- CrTiSiN in No. 160, -2% (0001) biaxial strain: DFT-PBEsol cell volume per atom 11.1 A^3/atom
- In3Sb3SeTe8 in Cm: PBE+D3(BJ) cell volume per atom 30.3 A^3/atom